Computed values

Q: What does r2SCAN meta-GGA give for an O atom (bonded to 1 In and 2 Ga; 2.88 Å from the defect) at an O vacancy holding two H (charge 0; as two H on metals; the missing O was bonded to 3 In and 1 Zn; nearest metals In at 1.8 Å, Zn at 2.0 Å, In at 2.2 Å, In at 2.6 Å and Ga at 3.5 Å) in am-InGaZnO4 (remark: not checked against measurements; a learned potential made the glass; includes a lasting rearrangement of the glass; with the core hole its sign may differ)?
A: The initial-state O 1s binding-energy shift (relative to its element's mean in the defect-free film) is 0.10 eV and the initial-state O 1s binding-energy shift (relative to the same atom without the defect) is -0.07 eV.